DFT results

## CoSi (F-43m, cubic)
LDA results
remark: doubtful: it includes the strain energy of another functional's geometry
relative total energy (P213 phase taken as zero): 1114 meV per atom

## NiSi (Pmmn, orthorhombic)
MACE-MPA-0 (machine-learned potential) results
remark: doubtful: it relaxed to a cell whose proportions differ from the given one's by over 8%
relative total energy (P213 phase taken as zero): -2.45 meV per atom

## RuSi (F-43m, cubic)
PW91 results
remark: doubtful: it includes the strain energy of another functional's geometry
relative total energy (P213 phase taken as zero): 868.3 meV per atom

## low cristobalite (SiO<sub>2</sub>)
MACE-MPA-0 (machine-learned potential) results
relative total energy (P213 phase taken as zero): -3.28 meV per atom

## FeSi (F-43m, cubic)
LDA results
remark: doubtful
relative total energy (P213 phase taken as zero): 1377 meV per atom